First-principles data

formula & symmetry & case & experimental value & theory & remark & result \\
\hline
TiMoGeSi3 & C2 & -1.5% biaxial strain in the (001) plane & - & DFT-PBEsol & - & cell length a 4.638 Å; length of lattice vector b 8.165 Å; cell length c 4.898 Å; density 6.105 g/cc; ⟨dNN⟩ 2.528 Å; min. Ge–1NN distance 2.520 Å \\
Hf2GeSiO8 & P-4m2 & - & - & DFT-PBEsol & doubtful & directional harmonic mean hole mass ⟨1/mh*⟩⁻¹ 2.507 m_e \\
alpha-NaAlO2 & - & -2.4% isotropic strain within the (0001) plane & NaAlO2 (α-NaFeO2 type, R-3m): a = 2.868, c = 15.88 Å (high-pressure form, synthesised at 110 kbar and 900 C), density 3.61 g/cm³ (high-pressure form, synthesised at 110 kbar and 900 C) & DFT-PBE & - & cell length a 2.830 Å; cell length c 16.20 Å; density 3.634 g/cc; ⟨dNN⟩ 2.031 Å; min. O–1NN distance 1.929 Å; distance from oxygen to the furthest atom in its first coordination sphere 1.929 Å \\
In2PAs & P-4m2, no. 115 & +1% strain applied along the [001] axis & - & GFN1-xTB (tight binding) & without LO-TO splitting & ω_max(Γ) 325 cm⁻¹ \\
ScGa2PO7 & Cm, no. 8 & +1.5% strain applied along the [010] axis & - & DFT (LDA) & - & cell length a 6.458 Å; length of lattice vector b 7.759 Å; cell length c 5.341 Å; density 4.300 g/cc; ⟨dNN⟩ 1.711 Å; min. P–1NN distance 1.521 Å \\
TaNb2N3 & Immm, no. 71 & under 6 GPa pressure & - & LDA (VWN) & - & density of states N(E) averaged over approximately EF ± 0.2 eV 0.450 states/eV per atom \\
Cu6SbAsS8 & Pm, no. 6 & +2.4% isotropic strain within the (100) plane & - & rSCAN & - & density of states N(E) averaged over approximately EF ± 0.4 eV 0.305 states/eV per atom \\
MoOS & F-43m, no. 216 & - & - & PET-OMat-S (machine-learned potential) & without LO-TO splitting & ω_max(Γ) 391 cm⁻¹ \\